Simulation summary

When Sn7Si (P3m1) (+0.75% biaxial strain in the (0001) plane) is calculated with SCAN, the volume is 33 Å³ per atom.
When orthorhombic FePt3Ni2 (Pmmm) (+1.5% biaxial strain in the (001) plane) is calculated with DFT (PBE), the mean in-plane stress, positive in tension is 5.496 GPa.